Computed values

## α-cristobalite SiO₂(101) surface with 4.9 single silanol groups per nm², C atom (in C7H11NZr; bonded to 3 H and N; one of 2 alike) of the adsorbed product of the step O-Zr(C5H5)(NMe2)2* + H → O-Zr(C5H5)(NMe2)* + HNMe2 (earlier: ZrCp(NMe2)3 binds at O-H and loses NMe2 as HNMe2), areal coverage of 0.61 per square nanometer
r2SCAN ΔSCF on r2SCAN+rVV10 geometries results
remark: its lab check passed, but had no case like this; the product may have lower forms
C 1s core-level binding energy (CLBE, from the surface's pre-adsorption vacuum level, aligned to one measured peak): 290.42 eV